| crystal | case | functional | remark | F 1s core-level shift with respect to F_O in the +1 charge state [eV] |
|---|---|---|---|---|
| monoclinic hafnia | F_i-Zr_Hf pair, charge -1, atom: F with 2 Hf at 2.15 to 2.29 Å, 6 O at 2.26 to 2.58 Å and 1 Zr at 2.43 Å, part of the defect | PBEsol ΔSCF on r²SCAN geometries | such values missed their lab check, which had only other elements | -2.05 |